DFT results

crystal, space group, system, theory, remark, zero-phonon energy for electron capture at a centre of charge +1 [eV], relaxation energy for electron capture in charge state +1 [eV], peak emission energy Eem for electron capture at charge +1 (if radiative) [eV], "spectral width of the emission at T = 300 K (e⁻ capture, initial q = +1) [eV]"
ZnSiAsP, Cc, point defect V_Si, r²SCAN with HSE06 band edges, further charges may be stable, 1.36, 0.66, 0.69, 0.45